{"formula": "(0001) surface of β-Si3N4 with NH2 and NH coverages of 6.0 and 6.0 nm⁻²", "case": "surface N atom (bonded to H and Si, and to Si of the adsorbate; accepting an H bond from N, donating an H bond to N; level with the adsorbate-free surface's top heavy atom) beside the adsorbed product of the step N-H* + SiMe3Cl → N-SiMe3* + HCl, at a coverage of 0.67/nm²", "xc": "r2SCAN+rVV10", "remark": "the product may have lower forms", "bond length N-H [Å]": 1.03, "bond length N-Si [Å]": 1.72, "bond length N-Si (to the adsorbate) [Å]": 1.72, "hydrogen-bond length from H to its acceptor (accepted from N) [Å]": 2.39, "hydrogen-bond length from H to its acceptor (donated to N) [Å]": 1.91}